YLuAl2O6 (P-3m1), +2% strain along the [1-100] axis, no transverse cell relaxation
functional: PET-MAD-S 1.6 (machine-learned potential)
strain energy per atom: 3.796 meV atom⁻¹
uniaxial stress σ (positive in tension): 5.205 GPa

AgAuGa2Se4 (I-4), +0.75% uniaxial strain parallel to [100]
functional: r2SCAN
strain energy per atom: 0.161 meV atom⁻¹
uniaxial stress σ (positive in tension): 0.284 GPa

Zr2Ta2NbCo (C2/m), +2% uniaxial strain parallel to [001]
functional: PET-OMAD-S (machine-learned potential)
strain energy per atom: 2.022 meV atom⁻¹
uniaxial stress σ (positive in tension): 1.778 GPa

ecandrewsite (ZnTiO3), biaxial ε_∥ = +2%, (0001) plane
functional: r2SCAN
strain energy per atom: 10.49 meV atom⁻¹
average in-plane stress (tensile positive): 8.216 GPa

Ti2FeCo2 (Immm), -2% uniaxial strain parallel to [001]
functional: SevenNet-l3i5 (machine-learned potential)
strain energy per atom: 2.686 meV atom⁻¹
uniaxial stress σ (positive in tension): -3.127 GPa

C54 TiGe2 (Fddd), -0.5% biaxial strain in the (010) plane
functional: PET-OMAD-S (machine-learned potential)
strain energy per atom: 0.817 meV atom⁻¹
average in-plane stress (tensile positive): -1.713 GPa

MgZnGeSiAs4 (I-4), +2.4% strain along the [110] axis, no transverse cell relaxation
functional: PBEsol
strain energy per atom: 4.359 meV atom⁻¹
uniaxial stress σ (positive in tension): 2.546 GPa

cubic pyrochlore Ca2Ta2O7, +1.6% uniaxial strain parallel to [111]
functional: PET-MAD-S 1.6 (machine-learned potential)
strain energy per atom: 2.606 meV atom⁻¹
uniaxial stress σ (positive in tension): 4.127 GPa

FePd6Ni2 (Fmmm), (001)-plane biaxial strain: +2.4%, cell clamped out of plane
functional: PET-OMat-S (machine-learned potential)
strain energy per atom: 15.97 meV atom⁻¹
average in-plane stress (tensile positive): 7.293 GPa

Co3CuAl4 (P2/m), +1.2% uniaxial strain along [001]
functional: PET-OMat-S (machine-learned potential)
strain energy per atom: 1.130 meV atom⁻¹
uniaxial stress σ (positive in tension): 2.491 GPa

TiCuB (P-3m1), biaxial ε_∥ = +1.5%, (0001) plane
functional: r2SCAN
strain energy per atom: 4.904 meV atom⁻¹
average in-plane stress (tensile positive): 4.610 GPa

V3Ta5 (P4/mmm), biaxial ε_∥ = +2%, (001) plane
functional: r2SCAN
remark: doubtful
strain energy per atom: 9.955 meV atom⁻¹

NbP2 (C2/m), biaxial ε_∥ = -3%, (010) plane
functional: SG4
strain energy per atom: 38.61 meV atom⁻¹
average in-plane stress (tensile positive): -13.23 GPa

Cr3Ni (Pm-3n), +1% biaxial strain in the (001) plane
functional: MEAM (force field)
strain energy per atom: 3.648 meV atom⁻¹
average in-plane stress (tensile positive): 4.707 GPa

AgGe2Te3 (C2/c), biaxial ε_∥ = +2%, (010) plane
functional: CHGNet 0.3.0 (machine-learned potential)
strain energy per atom: 1.572 meV atom⁻¹
average in-plane stress (tensile positive): 0.497 GPa

LaYScAlO6 (R3), -1.5% strain along the [11-20] axis, no transverse cell relaxation
functional: LDA
strain energy per atom: 2.711 meV atom⁻¹
uniaxial stress σ (positive in tension): -4.903 GPa

ScCr2AlO6 (R3), +1.6% uniaxial strain parallel to [0001]
functional: CHGNet 0.3.0 (machine-learned potential)
strain energy per atom: 1.241 meV atom⁻¹
uniaxial stress σ (positive in tension): 2.513 GPa

Nb5Mn4Ru (P4/mmm), +2% biaxial strain in the (001) plane
functional: r2SCAN
remark: doubtful
strain energy per atom: 17.08 meV atom⁻¹

Mn2C (Pnnm), -0.8% uniaxial strain along [010]
functional: MACE-MPA-0 (machine-learned potential)
strain energy per atom: 0.378 meV atom⁻¹
uniaxial stress σ (positive in tension): -1.648 GPa

Ca6MoWO12 (R-3), +1% uniaxial strain parallel to [11-20]
functional: PET-OMAD-S (machine-learned potential)
strain energy per atom: 0.584 meV atom⁻¹
uniaxial stress σ (positive in tension): 1.397 GPa

Mg2V3O8 (C2/m), biaxial ε_∥ = +3%, (001) plane
functional: MACE-MPA-0 (machine-learned potential)
strain energy per atom: 7.102 meV atom⁻¹
average in-plane stress (tensile positive): 3.474 GPa

V4O9 (Pnma), +1.5% strain along the [010] axis, no transverse cell relaxation
functional: MACE-MPA-0 (machine-learned potential)
strain energy per atom: 1.559 meV atom⁻¹
uniaxial stress σ (positive in tension): 2.617 GPa

C4H5NO4S (P-1), biaxial ε_∥ = +2%, (100) plane
functional: r²SCAN+D3(BJ)
strain energy per atom: 0.306 meV atom⁻¹
average in-plane stress (tensile positive): 0.279 GPa

MgCd2Zn4Te7 (R3m), biaxial ε_∥ = +0.75%, (0001) plane
functional: MACE-MPA-0 (machine-learned potential)
strain energy per atom: 0.871 meV atom⁻¹
average in-plane stress (tensile positive): 0.566 GPa

ZrNb2Mn (P4/mmm), +1.5% uniaxial strain parallel to [110]
functional: SevenNet-l3i5 (machine-learned potential)
strain energy per atom: 0.897 meV atom⁻¹
uniaxial stress σ (positive in tension): 1.081 GPa

CoPdNi4 (C2/m), -3% uniaxial strain along [100]
functional: PET-OMat-S (machine-learned potential)
strain energy per atom: 4.440 meV atom⁻¹
uniaxial stress σ (positive in tension): -3.898 GPa

Cd2HgZnS4 (Pm), -1.5% biaxial strain in the (001) plane
functional: SevenNet-l3i5+D3(BJ) (machine-learned potential)
strain energy per atom: 2.505 meV atom⁻¹
average in-plane stress (tensile positive): -1.123 GPa

Ge3Sn2SeTe4 (Imm2), +3% biaxial strain in the (001) plane
functional: SOGGA
strain energy per atom: 15.66 meV atom⁻¹
average in-plane stress (tensile positive): 3.034 GPa

SnBiSe3 (R-3), biaxial ε_∥ = -0.8%, (0001) plane
functional: r²SCAN+D3(BJ)
strain energy per atom: 1.024 meV atom⁻¹
average in-plane stress (tensile positive): -0.675 GPa

Ti4CrN4 (I4/m), biaxial ε_∥ = +2.4%, (001) plane
functional: CHGNet 0.3.0 (machine-learned potential)
strain energy per atom: 9.734 meV atom⁻¹
average in-plane stress (tensile positive): 5.573 GPa

Ni2PtAl3 (P3m1), biaxial ε_∥ = -0.5%, (10-10) plane
functional: EAM (force field)
strain energy per atom: 0.371 meV atom⁻¹
average in-plane stress (tensile positive): -0.837 GPa

InBPSb (P3m1), -2.4% uniaxial strain parallel to [1-100]
functional: MACE-MPA-0 (machine-learned potential)
strain energy per atom: 3.251 meV atom⁻¹
uniaxial stress σ (positive in tension): -1.954 GPa